Computed values

formula	space group	case	method	remark	surface formation energy [J m⁻²]
monoclinic Mg₂ZrO₄(010) surface	C2/m	6.6 Å thin film	rigid-ion Morse (force field)	-	1.81
rhombohedral cadmium sulfide(112̄0) surface	R3m	8.2 Å thin film	DFT (LDA)	doubtful: it includes the strain energy of another functional's geometry	0.50